Computed values

According to r²SCAN, the As_Si–C_Ni pair with C off-center in NiSi [Pnma, no. 62] (structure type: MnP, supercell: 96 sites, pair distance: 3.09 Å, site-to-site distance: 2.39 Å, shared host neighbors: none, C coordination: 4 Si + 1 Ni) has a change in total relaxation volume on association of the two defects of -0.8 Å3, a greatest distance moved by a host atom of 0.57 Å, a Bader charge on As of -0.09 e, a minimum As-Ni distance of 2.30 Å, a displacement of As from the ideal lattice site of 0.03 Å and a Bader charge on C of -2.51 e.
At the RPBE//rev-vdW-DF2 level, the reaction Ru(tmm)* → Ru(CH2C(CH)CH2)* + H* on Al/Ru-terminated RuAl(110) (tmm: trimethylenemethane) (remark: this method puts whole depositions too far uphill) shows a reaction energy at infinite separation of the adsorbed species of -0.13 eV.
At the PBE0-D3(BJ)/SMD//B3LYP-D4 level, wet-chemical oxidation of the Si-H bond in SiH(OH)$_{2}$-H with aqueous PAA (peracetic acid) (stepwise oxidation mechanism, 3 additional explicit waters, etchant concentration 1 mol/L) (remark: this method missed its lab check; the change with temperature is unreliable) shows a log10 of the Eyring rate constant per bond (s⁻¹) at 80 °C and 1 M etchant of -0.3.
At the optB86b-vdW on r²SCAN geometries level, Pd diffusing by the vacancy mechanism in TiTaN$_{2}$ [I4$_{1}$/amd, no. 141] (ordered alloy, substitutional on the N site, paired with a N vacancy) (remark: not checked against measurements; activation energies built on it missed their lab check) shows a migration barrier E$_{m}$ (∥ [010]) of 2.93 eV, an upper bound on the 3D migration barrier of 2.99 eV and a peak energy of the highest impurity–vacancy exchange step, measured from the most strongly bound impurity–vacancy pair of 1.85 eV.
At the r²SCAN ΔSCF on r²SCAN+rVV10 geometries level, a Cl atom (bonded to Hf, and to Si of the surface; Cl-Hf 2.69 Å, Cl-surface Si 2.26 Å) of intact adsorbed HfCp2Cl2 on dehydrated amorphous SiO$_{2}$ surface exposing strained silicon atoms and bearing 1.4 free OH groups per square nanometer (adsorbed at a surface density of 0.69 × 10¹⁴ per cm²) (remark: its lab check passed, but had no case like this; one small patch, and a learned potential made the glass; the surface is metastable, as it has a lower form) shows a BE(Cl 2p3/2) relative to E$_{vac}$ of the surface prior to adsorption (single-line experimental calibration) of 205.60 eV.
At the r²SCAN level, an O atom (bonded to 4 In; 3.08 Å from the defect) at an O vacancy holding two H (charge 0; as two H on metals; the missing O was bonded to 2 In and 1 Zn; nearest metals Zn at 2.0 Å, In at 2.2 Å, In at 2.5 Å, Zn at 2.7 Å and In at 3.5 Å) in amorphous indium-zinc oxide (5:1 In:Zn) (remark: such values missed their lab check; a learned potential made the glass; includes a lasting rearrangement of the glass) shows a ¹⁷O NMR quadrupolar coupling parameter C_Q of -1.95 MHz and a quadrupolar asymmetry parameter η$_{Q}$ of 0.44.
At the PBEsol + harmonic transition-state theory on rescaled r²SCAN geometries and vibrations level, C$_{\mathrm{i}}$ migration in ZrB$_{2}$ [P6/mmm, no. 191] (in-plane (001) diffusion, fastest direction, C kicking out B, 1 bar CH$_{4}$ / 1 bar H$_{2}$, dilute-solution limit without compound formation) (remark: not checked against measurements) shows a log₁₀[Φ/(atoms m⁻¹ s⁻¹)] at 100 °C of -62.5, a log₁₀[Φ/(atoms m⁻¹ s⁻¹)] at 400 °C of -22.2 and a log₁₀[Φ/(atoms m⁻¹ s⁻¹)] at 800 °C of -3.2.
According to PBEsol ΔSCF on r²SCAN+rVV10 geometries, a surface Ga atom (bonded to 3 N, and to As of the adsorbate; 0.1 Å below the adsorbate-free surface's top heavy atom) beside intact adsorbed AsH3 on pristine GaN (10$\bar{1}$0) facet (adsorbed at a surface density of 1.01 × 10¹⁴ per cm²) (remark: its lab check passed, but had no case like this; its calibration, in a metal, may not carry over) has a BE(Ga 2p3/2) relative to E$_{vac}$ of the surface prior to adsorption (single-line experimental calibration) of 1121.89 eV.
At the PBE0-D3(BJ)/SMD//B3LYP-D4 with 12 explicit outer waters level, the ligand-exchange equilibrium [Hf(OH)$_{4}$(H$_{2}$O)$_{2}$] + C$_{6}$H$_{6}$O$_{3}$ ⇌ [Hf(C$_{6}$H$_{5}$O$_{3}$)(OH)$_{3}$(H$_{2}$O)$_{2}$] + H$_{2}$O in water (ligand, in any protonation state: maltolate) (remark: not checked against measurements, and ωB97M-V/SMD's mean absolute error on binding constants is 2.5 log units) shows a log10 equilibrium constant (25 °C) of 7.8.
According to LAK on r²SCAN geometries, an O atom (bonded to 4 In; 3.05 Å from the defect) at interstitial H (charge +1; as a hydroxyl; nearest metals Zn at 2.4 Å, In at 2.6 Å, In at 2.8 Å, In at 2.9 Å and In at 3.0 Å) in amorphous indium-zinc oxide (2:1 In:Zn) (remark: such values missed their lab check; a learned potential made the glass; the structure isn't a minimum in HSE06) has a ¹⁷O NMR quadrupolar coupling parameter C_Q of 3.14 MHz.
At the optB88-vdW//rev-vdW-DF2 level, the reaction Al(C2H5)2(Cp)* → Al(C2H5)(Cp)* + C2H5* on Al-terminated Ni2Al3(10-11) (remark: the same calculation in rev-vdW-DF2 missed its lab check; no saddle was found on the path) shows a top of the proposed energy profile, with the gas-phase reactant as the zero of energy of -1.85 eV.
According to transition-state theory on r²SCAN+rVV10, a single Pd adatom on bare monoclinic ZrO2(-111) (remark: this method missed its lab check on barriers) has a rate constant k$_{hop}$(25 °C) per path, easiest direction of 4300 s⁻¹, a rate constant k$_{hop}$(100 °C) per path, easiest direction of 270000 s⁻¹, a rate constant k$_{hop}$(250 °C) per path, easiest direction of 2.9e+07 s⁻¹ and a rate constant k$_{hop}$(400 °C) per path, easiest direction of 4e+08 s⁻¹.
According to r²SCAN, a Zn atom (bonded to 4 O; 3.97 Å from the defect) at an O vacancy (charge 0; the missing O was bonded to 1 Ga and 2 Zn; nearest metals Zn at 1.6 Å, Zn at 1.6 Å, Ga at 1.6 Å, Zn at 3.3 Å and Zn at 3.4 Å) in amorphous gallium-zinc oxide (1:2 Ga:Zn) (remark: not checked against measurements; a learned potential made the glass; with the core hole its sign may differ) has an initial-state Zn 1s core-level binding energy shift relative to the Zn average in the defect-free film of 0.25 eV and an initial-state Zn 1s core-level binding energy shift relative to the same atom in the defect-free structure of 0.42 eV.
At the r²SCAN level, a Mg-for-Si substitution next to the C self-interstitial in 4H-SiC [P6$_{3}$mc, no. 186] (4H polytype, charge +1, Cs symmetry, local vibrational mode: the 4th highest of 8, in a phonon gap) shows a kinetic energy distribution (KED) fraction for one carbon atom 1.89 Å from the defect's magnesium of 0.46, a kinetic energy distribution (KED) fraction for one silicon atom 2.32 Å from the defect's magnesium of 0.09, a mode kinetic energy fraction on the defect Mg of 0.09 and a mode kinetic energy fraction on the defect C of 0.05.
According to harmonic transition-state theory on rev-vdW-DF2, the reaction Ti(CH3)Cl3* + SiH3* → Ti(CH3)Cl2* + SiH3Cl* on Si/Ti-terminated Ti5Si3(0001) (remark: this method missed its lab check on barriers; the program warned about an electronic state; a lower minimum lies just before the saddle; no saddle was found on the path) has a log10 k$_{fwd}$ (s⁻¹ per site, unit coverages) at 200 °C of 2.2, a log10 k$_{fwd}$ (s⁻¹ per site, unit coverages) at 300 °C of 4.3 and a log10 k$_{fwd}$ (s⁻¹ per site, unit coverages) at 400 °C of 5.9.
According to r²SCAN, a substitutional Ga dopant next to a substitutional Te dopant in Si (lowest formation energy configuration for each q) has a relaxation volume of the defect with charge +1, electron chemical potential at the VBM of 16.0 Å3, a relaxation volume in charge state +1 with the Fermi level at the conduction band minimum of 13.1 Å3, a dE_f/dε_∥ ((001) biaxial strain, tension positive, charge state +1, E$_{F}$ = E$_{VBM}$) of -122 meV/%, a strain derivative of the defect formation energy for uniaxial stress along [110] (tensile strain positive), charge state +1, E$_{F}$ at the VBM, minimum over defect orientations of -59 meV/% and a max ∂E$_{form}$/∂ε for [110] uniaxial stress, tension positive, maximum taken over orientations, charge state q = +1, ε$_{F}$ = VBM of -55 meV/%.